DFT results

Within PBEsol, In4BP5 (R3m) is found to have a wavenumber of the lowest-lying optical phonon at the Brillouin zone centre (negative if imaginary) of 38.81 cm⁻¹. Cs2AgCuBr6 (I4/mmm) was studied in PET-MAD-S 1.6+D3(BJ) (machine-learned potential), where its wavenumber of the lowest-lying optical phonon at the Brillouin zone centre (negative if imaginary) equals 38.86 cm⁻¹. TaFe2Al (P4/mmm) was studied in r²SCAN, where its wavenumber of the lowest-lying optical phonon at the Brillouin zone centre (negative if imaginary) equals 165.0 cm⁻¹. CdHg3ZnTe5 (R3m, no. 160) was studied in MACE-MPA-0+D3(BJ) (machine-learned potential), where its wavenumber of the lowest-lying optical phonon at the Brillouin zone centre (negative if imaginary) equals 17.09 cm⁻¹. LiNi3C (Pm-3m) was studied in PBEsol, where its wavenumber of the lowest-lying optical phonon at the Brillouin zone centre (negative if imaginary) equals 138.0 cm⁻¹. Within PBEsol, Ni5PbAs (P4/mmm) is found to have a wavenumber of the lowest-lying optical phonon at the Brillouin zone centre (negative if imaginary) of 93.27 cm⁻¹. AgAlTiO4 (I-4, no. 82) was studied in MACE-MPA-0 (machine-learned potential), where its wavenumber of the lowest-lying optical phonon at the Brillouin zone centre (negative if imaginary) equals 22.74 cm⁻¹. Within LDA, ScTi3Bi2P2 (P3m1, no. 156) is found to have a wavenumber of the lowest-lying optical phonon at the Brillouin zone centre (negative if imaginary) of 66.25 cm⁻¹.